First-principles data

dissociative attachment process e + Ta(CF3)Cl4 → Cl + Ta(CF3)Cl3⁻ in the gas phase
functional: ωB97M-V//ωB97X-D3(BJ)
remark: not checked against measurements
thermodynamic threshold (T = 0 K): 1.30 eV

gas-phase ion-pair formation e⁻ + InCl2(OtBu) → InCl2⁻ + OtBu⁺ (rearranged) + e⁻
functional: ωB97M-V//ωB97X-D3(BJ)
remark: not checked against measurements
thermodynamic threshold (T = 0 K): 5.56 eV

fragmentation of an isolated Mo(C6H6)(CO)2 molecule into Mo(C6H6)(CO)⁻ and CO upon electron attachment
functional: r²SCAN-D4//ωB97X-D3(BJ)
remark: not checked against measurements
thermodynamic threshold (T = 0 K): 1.52 eV

gas-phase dissociative electron attachment e⁻ + Ta(NtBu)(NH2)2 → Ta(NtBu)(NH2)⁻ + NH2
functional: ωB97M-V//ωB97X-D3(BJ)
remark: not checked against measurements
thermodynamic threshold (T = 0 K): 3.71 eV

gas-phase ion-pair formation e⁻ + 4-MeC6H4NH2 → C6H6N⁺ (SMILES Nc1cc[c]cc1) + CH3⁻ + e⁻, parent molecule: 4-methylaniline
functional: r²SCAN-D4//ωB97X-D3(BJ)
remark: not checked against measurements
thermodynamic threshold (T = 0 K): 11.66 eV

the gas-phase dissociative electron attachment e⁻ + InMe2(vinyl) → InMe2⁻ + C2H3
functional: CCSD(T)//ωB97X-D3(BJ)
remark: not checked against measurements
thermodynamic threshold (T = 0 K): 1.79 eV

fragmentation of an isolated SnF4(AsH3) molecule into SnF4⁻ and AsH3 upon electron attachment
functional: B2GP-PLYP-D3(BJ)//ωB97X-D3(BJ)
remark: not checked against measurements
thermodynamic threshold (T = 0 K): -1.95 eV

the gas-phase ion-pair formation e⁻ + B(OH)3 → B(OH)2⁺ + OH⁻ + e⁻
functional: CCSD(T)//ωB97X-D3(BJ)
remark: not checked against measurements
thermodynamic threshold (T = 0 K): 11.33 eV

fragmentation of an isolated AsH2(SH) molecule into AsH2⁻ and SH upon electron attachment
functional: PBE0-D3(BJ)//ωB97X-D3(BJ)
remark: not checked against measurements
thermodynamic threshold (T = 0 K): 1.41 eV

gas-phase ion-pair dissociation e⁻ + TaOI → TaI⁺ + O⁻ + e⁻
functional: CCSD(T)//ωB97X-D3(BJ)
remark: not checked against measurements; a ground state's spin is unsure
thermodynamic threshold (T = 0 K): 13.89 eV

the gas-phase dissociative electron attachment e⁻ + Ir(Me-amd)2 → Ir(Me-amd)⁻ (rearranged) + Me-amd, Me-amd: N,N'-dimethylacetamidinato
functional: ωB97M-V//ωB97X-D3(BJ)
remark: not checked against measurements; includes a large, rough spin-orbit shift
thermodynamic threshold (T = 0 K): 4.17 eV

gas-phase ion-pair dissociation e⁻ + YHCl2 → YHCl⁺ + Cl⁻ + e⁻
functional: CCSD(T)//ωB97X-D3(BJ)
remark: not checked against measurements
thermodynamic threshold (T = 0 K): 8.27 eV

gas-phase ion-pair dissociation e⁻ + WH5 → WH4⁺ + H⁻ + e⁻
functional: CCSD(T)//ωB97X-D3(BJ)
remark: not checked against measurements
thermodynamic threshold (T = 0 K): 10.55 eV

the gas-phase dissociative electron attachment e⁻ + Mo(MeCp)(CO)(NO) → Mo(MeCp)(CO)⁻ + NO
functional: B2GP-PLYP-D3(BJ)//ωB97X-D3(BJ)
remark: not checked against measurements; a ground state's spin is unsure; spin-contaminated; an electronic state is unsure
thermodynamic threshold (T = 0 K): 3.28 eV

gas-phase dissociative ionization e⁻ + InMe(NEtMe) → InMe⁺ + NEtMe + 2 e⁻
functional: r²SCAN-D4//ωB97X-D3(BJ)
remark: not checked against measurements
thermodynamic threshold (T = 0 K): 8.32 eV

gas-phase dissociative ionization e⁻ + Mg(OH)(OMe) → Mg(OMe) + OH⁺ + 2 e⁻
functional: r²SCAN-D4//ωB97X-D3(BJ)
remark: not checked against measurements
thermodynamic threshold (T = 0 K): 17.43 eV

gas-phase dissociative electron attachment e⁻ + ZnCl(OMe) → ZnCl + OCH3⁻
functional: PBE0-D3(BJ)//ωB97X-D3(BJ)
remark: not checked against measurements
thermodynamic threshold (T = 0 K): 1.88 eV

dissociative attachment process e + CH2BrI → I + CH2Br⁻ in the gas phase
functional: ωB97M-V//ωB97X-D3(BJ)
remark: not checked against measurements
thermodynamic threshold (T = 0 K): 1.18 eV

gas-phase dissociative electron attachment e⁻ + GeCl(NMe2) → Ge(NMe2) + Cl⁻
functional: r²SCAN-D4//ωB97X-D3(BJ)
remark: not checked against measurements
thermodynamic threshold (T = 0 K): 0.64 eV

gas-phase dissociative electron attachment e⁻ + Et2S → CH3CHSCH2CH3 + H⁻, parent molecule: diethyl sulfide
functional: CCSD(T)//ωB97X-D3(BJ)
remark: not checked against measurements
thermodynamic threshold (T = 0 K): 3.19 eV

gas-phase ion-pair dissociation e⁻ + WOI2 → WOI⁺ + I⁻ + e⁻
functional: ωB97M-V//ωB97X-D3(BJ)
remark: not checked against measurements
thermodynamic threshold (T = 0 K): 8.59 eV

gas-phase dissociative ionization e⁻ + GeMe3(CF3) → GeMe2(CF3)⁺ + CH3 + 2 e⁻
functional: ωB97M-V//ωB97X-D3(BJ)
remark: not checked against measurements
thermodynamic threshold (T = 0 K): 10.70 eV

process AsO2H(g) + e⁻ → As(O)H⁺(g, rearranged) + O(g) + 2e⁻
functional: B2GP-PLYP-D3(BJ)//ωB97X-D3(BJ)
remark: not checked against measurements
thermodynamic threshold (T = 0 K): 11.77 eV

gas-phase DEA reaction SnFBr + e⁻ → SnBr + F⁻
functional: r²SCAN-D4//ωB97X-D3(BJ)
remark: not checked against measurements
thermodynamic threshold (T = 0 K): 1.78 eV